First-principles data

crystal; space group; method; average volume per atom [Å³/atom]
LaGaWO6; P312; DFT (PBEsol); 13.2
Zr3Te2Se; No. 12; BEEF-vdW; 25.5